Calculated properties

When a gain peak (mostly the antisymmetric N-C stretch of CH3 bonded to N) in the infrared difference spectrum (after less before, reacting groups only, field normal to the surface, 20 cm-1 line width) of the step O-H* + Hf(NMe2)4 → O-Hf(NMe2)3* + HNMe2 on Si₀.₅Ge₀.₅(100), with OH on each dimer's Si and H on its Ge, on alternate sides of the row (1.2 nm² cell) is calculated with r²SCAN+rVV10 (remark: not checked against measurements; one random arrangement of the alloy; the product may have lower forms), the IR intensity gain per cell, expressed as a single line of equal peak height is 37 km/mol. When a gain peak (mostly the symmetric C-H stretch of CH2 bonded to C and Ru) in the infrared difference spectrum (after less before, reacting groups only, field normal to the surface, 20 cm-1 line width) of the step Ru(dmbd)(CO)3 → Ru(dmbd)(CO)2* + CO* (dmbd = 2,3-dimethylbutadiene) on bare tungsten (110) substrate (1.1 nm² cell) is calculated with r²SCAN+rVV10 (remark: not checked against measurements; the product may have lower forms), the IR intensity gain per cell, expressed as a single line of equal peak height is 7.0 km/mol. When a gain peak (mostly the O-H stretch of OH bonded to Hf and Mo) in the infrared difference spectrum (after less before, reacting groups only, field normal to the surface, 20 cm-1 line width) of the step O-H* + MoO2Cl2 → O-MoO2Cl* + HCl on amorphous HfO2 with 6.7 OH per nm² (1.2 nm² cell) is calculated with r²SCAN+rVV10 (remark: not checked against measurements; one small patch, and a learned potential made the glass; the product may have lower forms), the IR intensity gain per cell, expressed as a single line of equal peak height is 4.8 km/mol. When a gain peak (mostly the Ge-H stretch of GeH3 bonded to Si; the lower in wavenumber of 2 such) in the infrared difference spectrum (after less before, reacting groups only, field normal to the surface, 20 cm-1 line width) of the step GeH4(g) → GeH3* + H* (at the two atoms of one dimer (bare Si and bare Sn)) on bare silicon (001) surface with a 2×1 reconstruction (2.4 nm² cell) is calculated with r²SCAN+rVV10 (remark: not checked against measurements; the product may have lower forms), the IR intensity gain per cell, expressed as a single line of equal peak height is 7.3 km/mol.